We ran anisotropic Eliashberg theory in PBEsol on the indium germanide InGe₇ (P4̄3m, cubic) and found that its superconducting critical temperature Tc (anisotropic Migdal–Eliashberg) is 1.6 K.
We ran HSE06 on the sodium lead magnesium oxide Na₂PbMgO₄ (P2/m, monoclinic) and found that its theoretical direct gap Eg^dir is 2.82 eV.
We ran r2SCAN on intermetallic MgPtIn₂ (Fm3̄m, cubic) and found that its minimum principal-axis plasma energy ħω_p,min is 6.03 eV, its solar absorptance of a flat surface is 30 %, its plasmonic quality factor −ε1/ε2 at 633 nm is 0.46 and its reflectance at 633 nm is 66 %.
When InRbClF (Cc, monoclinic) is calculated with r2SCAN, the ΔHf is -1.98 eV per atom.
We ran r2SCAN+rVV10 on CuPt-ordered InGaP2 (R3m) and found that its ρ_calc is 4.50 g/cc, its energy relative to the most stable decomposition products is 41 meV atom⁻¹ and its cohesive energy per atom is 3.59 eV per atom.
We ran r2SCAN on thallium perrhenate (P2₁, monoclinic) and found that its ρ_calc is 6.60 g/cc, its energy relative to the most stable decomposition products is 17 meV atom⁻¹ and its cohesive energy per atom is 5.14 eV per atom. As measured, TlReO4 (phase not stated) has a density of 6.89 g/cm³.
We ran PBEsol on intermetallic YZn₅ (P6/mmm, hexagonal) and found that its ξ0 (clean limit) is 2187 nm, its λ⟨ω²⟩ is 86 meV², its λL (clean limit) is 46 nm and its logarithmic average phonon frequency ω_log is 12.0 meV.
We ran PBEsol on the lanthanum technetium silicide LaTcSi₃ (I4mm, tetragonal) and found that its ρ_calc is 5.86 g/cc and its DOS at EF is 0.43 per eV per atom.
When HfSi₁₇N₂₄ (Pm, monoclinic) is calculated with HSE06, the theoretical electronic band gap is 5.11 eV.
When AlScCO (R3̄m, rhombohedral) is calculated with r2SCAN, of the electrons alone, at long wavelengths, the optical refractive index is 2.798 and the n_max − n_min is 0.296.
When β-magnesium pyrophosphate (C2/m, monoclinic) is calculated with HSE06, the ΔHf is -2.66 eV per atom.
When CaBe2N2 (P-3m1) is calculated with r2SCAN, the ΔHf is -1.18 eV per atom.
When Sr₃OI₃Cl (P1̄, triclinic) is calculated with r2SCAN, the ΔHf is -2.39 eV per atom.
When orthorhombic lanthanum borate is calculated with PBE0, the PBE0 band gap is 7.45 eV.
We ran r2SCAN, of the electrons alone, at long wavelengths on RbZn2Cl5 (P31m) and found that its n_max − n_min is 0.017 and its optical refractive index is 1.673.
When cesium thorate (C2/m, monoclinic) is calculated with r2SCAN, from the elastic constants, the vL (polycrystal) is 3.68 km/s, the S-wave velocity VS of the polycrystalline aggregate is 1.81 km/s and the elastic Debye temperature is 207 K.
When HfP₂S₆ (Fdd2, orthorhombic) is calculated with r2SCAN+rVV10, the ρ_calc is 3.06 g/cc, the energy relative to the most stable decomposition products is -19 meV atom⁻¹ and the cohesive energy per atom is 4.36 eV per atom.
When Ta₃O₇F (Cmmm, orthorhombic) is calculated with r2SCAN+rVV10 (remark: without LO-TO splitting), the highest phonon wavenumber at q = 0 (without LO–TO splitting) is 905 cm^-1.
When TlBO₃ (R3̄c, rhombohedral) is calculated with HSE06, the theoretical direct gap Eg^dir is 2.86 eV, the ρ_calc is 7.65 g/cc and the energy relative to the most stable decomposition products is -16 meV atom⁻¹.
We ran r2SCAN+rVV10 on sodium hexachlorozirconate (P2₁2₁2₁, orthorhombic) (window: 120 400) and found that its Raman shift of the strongest line from 120 to 400 cm⁻¹ is 323 cm^-1, its Raman efficiency of the most intense line between 120 and 400 cm⁻¹ is 120.9 10⁻⁹ per cm and steradian, its total Raman efficiency S_tot in the 120–400 cm⁻¹ window without LO lines is 324.2 10⁻⁹ per cm and steradian, its area of the dominant Raman band in the 120–400 cm⁻¹ window normalised to the whole-spectrum area is 30 % and its maximum phonon frequency ω_max at the Gamma point (no NAC) is 342 cm^-1.
We ran r2SCAN on Th3B2C3 (P2/m) and found that its ΔHf is -0.54 eV per atom.
We ran HSE06 on SnS8F2 (P1) and found that its theoretical direct gap Eg^dir is 3.24 eV.
When the palladium silver hydride PdAg₁₅H₂ (I4/mmm, tetragonal) (element: H) is calculated with r2SCAN, harmonic, the min. optical phonon freq. at Γ (DFT-r2SCAN, neg. if imag.) is 66 cm^-1, the ω_max(Γ) (r2SCAN, no LO-TO splitting) is 1420 cm^-1, the r2SCAN frequency of the softest cell-doubling mode (imaginary shown as negative) is 35 cm^-1, the frequency of the leading phonon instability in r²SCAN (negative, 0 if no mode is unstable) is 0 cm^-1, the maximum phonon frequency (r2SCAN) is 1424 cm^-1 and the first moment of the normalized r2SCAN phonon density of states is 171 cm^-1.
We ran AMSET in r2SCAN with spin-orbit coupling on silver chloride (P6₃/mmc, hexagonal) (temperature: 300, carriers: holes, doping: 19) and found that its AMSET-predicted Seebeck coefficient α at nh = 10¹⁹ cm⁻³ and T = 300 K is 362 μV/K.